DFT results

Crystal  Space group  Case  Method  d_NN(Cl) in the bulk [Å]  q_Löwdin(Cl), bulk [e]
Ru  P6_3/mmc  Cl in an interstitial site at an edge ⟨a⟩ dislocation on the basal plane, 1/3⟨11-20⟩(0001) slip system, line direction ξ = ⟨1-100⟩, 1 defect per 9.3 Å of line length  PBEsol  2.1  0.61